{"formula": "Nb3 Ta2", "sg": "Fmmm, No. 69", "xc": "r2SCAN+SOC", "E_f [eV/atom]": 0.00}